DFT results

compound & symmetry & method & ΔEf [eV per atom] \\
\hline
La2Co2Al & C2/c, no. 15 & r2SCAN & -0.13 \\
CsLi2I3 & P-4m2, no. 115 & r2SCAN+rVV10 & -1.51 \\